Computed values

O₃SiZn (R32)
functional: rigid-ion Morse (force field)
lowest optical phonon at the zone centre (negative if imaginary): 146.0 cm⁻¹

AgAuCu₂ (P4/mmm)
functional: PET-OMAD-S (machine-learned potential)
lowest optical phonon at the zone centre (negative if imaginary): 101.1 cm⁻¹